First-principles data

## B4 C1 (space group Cm), Ti at an interstitial site (Tiᵢ)
r²SCAN results
remark: this charge state isn't settled
minimum Ti–B interatomic distance in charge state 0: 1.94 Å

## aqueous-phase reaction between HCl and GaCl₂(PH₂)(H₂O) forming PH₃ and GaCl₃(H₂O), un-ionized molecules at 1 M in pure water, without explicit solvation
r2SCAN-D4/SMD//B3LYP-D4 results
remark: checked against only a few measurements
Gibbs free energy of reaction at 25 °C: -67.6 kJ mol⁻¹

## amorphous Si₃N₄ with surface densities of 4.3 NH₂ and 4.3 NH per nm², reaction N-H* + SiMe2(nOct)(NMe2) → N-SiMe2(nOct)* + HNMe2 (SiMe2(nOct)(NMe2) = (dimethylamino)dimethyl(octyl)silane), 2.33 nm² surface unit cell
r2SCAN+rVV10 results
remark: this method missed its lab check on barriers; its edge-sharing tetrahedra may be unusually reactive; one patch of a glass that a learned potential made; the slab has a lower form
activation energy Ea referenced to the adsorbed state: 1.52 eV
apparent barrier (transition state vs. separated reactants): 0.42 eV

## a-Ga-Zn-O (cation ratio Ga:Zn = 1:5), Zn atom (bonded to 3 O and 1 H; to 3 O without the defect; 1.75 Å from the defect) at an O vacancy holding one H (charge -1; as H on metal; the missing O was bonded to 4 Zn; nearest metals Zn at 1.4 Å, Zn at 1.6 Å, Zn at 1.8 Å, Zn at 2.2 Å and Zn at 3.6 Å)
r²SCAN results
remark: not checked against measurements; a learned potential made the glass; metals trap two of the electrons, and in HSE06 such forms are almost never as stable as charge +1; without the cell's charged background, about 0.2 eV higher per unit of positive charge; with the core hole its sign may differ
Zn 1s BE shift (initial state only) vs. mean Zn BE of the defect-free film: 0.24 eV
Zn 1s BE shift (initial state only, same atom, defective minus pristine): -0.41 eV

## Ag(111)-supported Ru6 cluster, without surface reaction
r2SCAN+rVV10 results
remark: this method missed its lab check
energy of the heaped or upright form less the flat-lying form: -0.46 eV

## the gas-phase reaction W(OiPr)6 + H2O → W(OH)(OiPr)5 + iPrOH
ωB97M-V//PBE0-D3(BJ) results
remark: not checked against measurements; the barrier from the reactants' complex may be much higher
one-step barrier height in enthalpy at 298 K with respect to the free reactants: 84.5 kJ mol⁻¹
one-step Gibbs free energy barrier at 298 K and 1 bar relative to the separated reactants: 136 kJ mol⁻¹
one-step Gibbs free energy barrier at 500 K and 1 bar relative to the separated reactants: 169 kJ mol⁻¹
one-step Gibbs free energy barrier at 700 K and 1 bar relative to the separated reactants: 201 kJ mol⁻¹

## gas-phase reaction Ti(NMe2)3(OiPr) → Ti(NMe2)3 + OiPr
r2SCAN-D4//PBE0-D3(BJ) results
remark: not checked against measurements
bond dissociation enthalpy (BDE) at 298 K: 442.1 kJ mol⁻¹

## alpha-quartz SiO₂ (space group P3₂21), Si-site C paired with O-site S (CSi–SO), charge +1, C1 symmetry, local vibrational mode: the highest of 2, mainly a stretch of O-C
PBEsol at r2SCAN's lattice results
remark: its lab check passed, but had no case like this
harmonic frequency: 1450 cm⁻¹

## SiO* + * → O* + Si* on Al-terminated Al₃Ta(110), with * a surface site
RPBE//rev-vdW-DF2 results
forward barrier Ea,fwd, referenced to the adsorbed reactant: 0.08 eV
TS energy vs. gas-phase reactant: -1.58 eV

## Al1 Ni1 (space group Pm3̄m), (2 1̄ 1) facet, unreconstructed, vicinal to Al-ended (100), lowest-energy edge termination in PBEsol at midway chemical potentials, whose least coordinated atom is Al with 6 neighbours, stoichiometric
r2SCAN+rVV10 on rescaled PBEsol geometries results
remark: not checked against measurements
γ_surf (chemical potentials midway between the pure elements' limits): 2.35 J/m²

## amorphous indium gallium zinc oxide with an atomic ratio of In:Ga:Zn = 1:1:2, Zn atom (neighbours O at 1.83, 1.93 and 2.02 Å; nearest metal Zn at 2.65 Å; 6.43 Å from the defect) at an O vacancy holding one H (charge 0; as H on metal; the missing O was bonded to 1 In, 1 Ga and 2 Zn; nearest metals Zn at 1.9 Å, Ga at 2.0 Å, In at 2.1 Å, Zn at 2.3 Å and Zn at 3.4 Å)
LAK on r2SCAN geometries results
remark: not checked against measurements; a learned potential made the glass; it may ionize in a larger cell; the isotropic part lacks core polarization; this form is never the stable one in HSE06
A_iso(⁶⁷Zn): 14.6 MHz
principal ⁶⁷Zn HFCC (smallest in magnitude): 10.5 MHz
intermediate-magnitude principal value of the ⁶⁷Zn hyperfine tensor: 13.5 MHz
largest-magnitude principal value of the ⁶⁷Zn hyperfine tensor: 19.8 MHz

## D022-TiGa₃, r²SCAN geometry
LAK + Boltzmann transport with a constant mean free path results
remark: not checked against measurements
relative resistivity change in a transverse magnetic field (orbital effect, averaged over three axes, B times mean free path of 100 T nm): 0.51 %
relative resistivity change in a transverse magnetic field (orbital effect, averaged over three axes, B times mean free path of 1000 T nm): 22 %
three-axis-averaged longitudinal orbital magnetoresistance at Bλ = 100 T·nm: 0.22 %
three-axis-averaged longitudinal orbital magnetoresistance at Bλ = 1000 T·nm: 8.9 %

## CH₂N* dissociation to HCN* + H* over Si-terminated HfSi(210) (lattice constants b < c < a)
rev-vdW-DF2 results
remark: this method missed its lab check
forward barrier Ea,fwd, referenced to the adsorbed reactant: 1.17 eV

## a free-standing (101) film of 5 cation layers cut from tetragonal (P42/nmc) Hf0.5Zr0.5O2, indexed on a 3.6 × 3.6 × 5.2 Å cell, Hf and Zr in alternate planes, 1×2 cell, bare
r2SCAN+rVV10 results
remark: not checked against measurements
⟨M–O⟩ bond length of 2-coordinated O at the higher-vacuum-level termination: 2.06 Å
mean Bader charge on O atoms coordinated to 2 cations on the higher-vacuum-level face: -1.30 e
⟨M–O⟩ bond length of 3-coordinated O at the higher-vacuum-level termination: 2.22 Å
mean Bader charge on O atoms coordinated to 3 cations on the higher-vacuum-level face: -1.34 e
⟨M–O⟩ bond length of 4-coordinated O at the higher-vacuum-level termination: 2.21 Å
mean Bader charge on O atoms coordinated to 4 cations on the higher-vacuum-level face: -1.34 e

## amorphous indium gallium zinc oxide with an atomic ratio of In:Ga:Zn = 1:4:1, O atom (bonded to 3 Ga and 1 Zn; 3.07 Å from the defect) at interstitial H (charge -1; as a hydroxyl; nearest metals Ga at 2.4 Å, Zn at 2.5 Å, Zn at 2.5 Å, Ga at 2.8 Å and In at 3.0 Å)
LAK on r2SCAN geometries results
remark: such values missed their lab check; a learned potential made the glass; it may ionize in a larger cell; metals trap two of the electrons, and in HSE06 such forms are almost never as stable as charge +1
C_Q(¹⁷O): 3.11 MHz

## Si(110) with H termination away from the reaction site, reaction SnH3* → SnH* + H2(g) (elimination from an adsorbed fragment; the group's H leaves with one of its own H atoms) at two bonded surface atoms (Ge-SnH3 and Ge-H), surface cell area 1.25 nm²
ωB97M-V//r2SCAN+rVV10 with a CCSD(T) cluster correction results
remark: not checked against measurements; a higher saddle may lie on the way; the surface rearranged as it relaxed
activation barrier: 1.50 eV
energy barrier of the reverse surface reaction, from adsorbed products: 0.97 eV

## MeOH adsorbed on amorphous Al2O3 with 7.2 F per nm², molecularly adsorbed at 0.90 per nm²
rev-vdW-DF2//r2SCAN+rVV10 results
remark: not checked against measurements; one small patch, and a learned potential made the glass; the surface is metastable, as it has a lower form
binding energy to the surface (negative if bound): -1.44 eV

## t-Hf₀.₅Zr₀.₅O₂ (space group P42/nmc) co-doped with 6.25% Al and 6.25% Gd on cation sites plus 3.12% compensating V_O per O site, 0 GPa, Hf₁₄Zr₁₄Al₂Gd₂O₆₂ quasirandom supercell, single configuration
GGA-PBEsol results
remark: not checked against measurements; the tetragonal cell is distorted, and is tetragonal only on average
minimum pseudocubic lattice parameter: 5.088 Å
intermediate pseudocubic lattice parameter: 5.093 Å
longest pseudocubic lattice constant: 5.144 Å

## Si(100)-(2×1) with two Cl atoms per dimer, one at each end, surface Si atom (bonded to 3 Si, and to N of the adsorbate; 2.0 Å below the adsorbate-free surface's top heavy atom) beside intact adsorbed imidazole, θ = 0.85 nm⁻²
PBEsol ΔSCF on r2SCAN+rVV10 geometries results
remark: a bond of the surface opens
EB(Si 2p3/2) (adsorbate-free surface E_vac = 0, calibrated to one experimental line): 105.94 eV
Si 2p3/2 relative binding energy (substrate line set to zero): 0.93 eV

## zincblende SiC, Si-site Ir (IrSi), q = +1
GGA-PBEsol results
remark: from a small supercell, whose images affect the defect strongly
onsite force constant Φii of the iridium atom along any direction: 22.6 eV/Å²

## m-ZrO₂, O-site F paired with Zr-site Si (FO–SiZr), q = +1, 3-fold coordinated O site, host O–Zr bond lengths 2.05–2.16 Å
r²SCAN results
remark: such values missed their lab check
O 1s initial-state CLS (binding-energy scale, perfect-crystal reference) of one atom at a distance of 3.2 Å from the defect centre: 0.20 eV
O 1s initial-state CLS (binding-energy scale, perfect-crystal reference) of one atom at a distance of 3.4 Å from the defect centre: 0.10 eV
O 1s initial-state CLS (binding-energy scale, perfect-crystal reference) of one atom at a distance of 3.7 Å from the defect centre: 0.05 eV
oxygen 1s initial-state chemical shift in binding energy, referenced to the perfect lattice and averaged over the 2 atoms in the lower-valued of 2 distinct sets lying 3.8 Å from the centre of the defect: 0.14 eV
O 1s BE shift vs. defect-free bulk in the initial-state approximation (single atom 3.8 Å from the defect centre, higher-valued of 2 environments at this distance): 0.18 eV
O 1s initial-state CLS (binding-energy scale, perfect-crystal reference) of one atom at a distance of 4.2 Å from the defect centre: 0.35 eV

## ordered Sc₀.₁₂₅Al₀.₈₇₅N (space group Cm), Sc-site Ba (BaSc), ordered phase of the alloy
HSE results
remark: a charge may not be stable; a further charge may be stable; not checked against measurements
q_max (stable charge states): 2 e

## low-density amorphous InGaZnO₄ (5.24 g/cm³), In atom (bonded to 4 O; to 5 O without the defect; 1.73 Å from the defect) at an O vacancy holding one H (charge -1; as H on metal; the missing O was bonded to 1 In and 2 Zn; nearest metals In at 1.7 Å, Zn at 1.8 Å, Zn at 1.9 Å, Zn at 2.5 Å and Zn at 3.2 Å)
r²SCAN results
remark: not checked against measurements; a learned potential made the glass; metals trap two of the electrons, and in HSE06 such forms are almost never as stable as charge +1; without the cell's charged background, about 0.2 eV higher per unit of positive charge; with the core hole its sign may differ
In 1s BE shift (initial state only) vs. mean In BE of the defect-free film: -0.15 eV
In 1s BE shift (initial state only, same atom, defective minus pristine): 0.20 eV

## orthorhombic (oIII, Pca2_1) ZrO₂ with 1.56% of its oxygen sites left vacant without charge compensation, zero external stress, Zr₃₂O₆₃ periodic cell, one domain, index 1 for the long axis and 3 for the polar axis, pointing along P relative to fluorite
r²SCAN results
remark: not checked against measurements
stress-form piezoelectric constant (e33): -1.65 C/m2
stress-form piezoelectric constant (e31): -1.82 C/m2
stress-form piezoelectric constant (e32): -1.87 C/m2
stress-form piezoelectric constant (e15): -0.28 C/m2
stress-form piezoelectric constant (e24): 0.73 C/m2